Calculated properties

* ordered Hf0.5Zr0.5Re2 (P-3m1, No. 164): PBE magnetic moment per atom 0.00 μB/atom
* MnO (Pmn2_1, No. 31): r2SCAN crystal density 4.39 g/cm3, decomposition energy (negative if stable) 53 meV atom⁻¹, cohesive energy per atom 4.88 eV per atom; vs experiment: MnO (Fm-3m): density 5.4 g/cm³ (given as specific gravity); MnO (cubic, Fm-3m): cohesive energy 4.76 eV per atom (atomization enthalpy at 298 K, thermochemical cycle)